Crystal & Symmetry & Case & Method & Theoretical band gap [eV] \\
\hline
N₂ScY & C2/m & (010)-oriented surface, 14.9 Å film & HSE03 & 0.8 \\
AuInSc & P6₃/mmc & - & HSE06 & 0.0 \\
Pb₆SSe₃Te₂ & C2 & - & HSE06 & 0.8 \\
CrCl₃ (chromic chloride) & - & two-dimensional (2D) nanosheet & HSE06 & 4.1 \\
CdHgS₂ & R3̄m & (101̄0)-oriented surface, 4.7 Å film & PBEsol & 0.0 \\
Ga₂IrRuSr & I4̄m2 & - & HSE03 & 0.0 \\
Ta2W3 & - & (001) film, about 8 Å thick ({100} on the underlying cubic axes), with Mo for the outermost W & LDA+SOC & 0.0 \\
AuPdPtZn & I4/mmm & - & HSE03+SOC & 0.0 \\
TiV₅ & C2/m & (110)-oriented surface, 14.5 Å film & HSEsol & 0.0 \\
CuHfPd & - & (110) slab, about 7 Å thick, with Zn for the outermost Cu & HSE06 & 0.0 \\
Co₇IrNi₂ & C2/m & - & HISS & 0.0 \\
AlAuC₂Nb₄ & P6̄m2 & (112̄0)-oriented surface, 7.8 Å film & HSE06 & 0.0 \\
RbCaSb & - & (100) film, about 11 Å thick & vdW-DF3-opt2 & 0.9 \\
AgAu₄Ga₂La & R3̄m & - & HSEsol & 0.0 \\
Ba₂S₃Sr & Immm & (100)-oriented surface, 11.0 Å film & HSE06 & 2.7 \\
Ba3Zn4Ge2 & C2/m & (010) surface, 8.8 Å film & HSE06 & 0.0 \\